First-principles data

According to HSE06, rhombohedral Ga2BaAs2O7 (space group No. 155) has a theoretical band gap of 5.41 eV.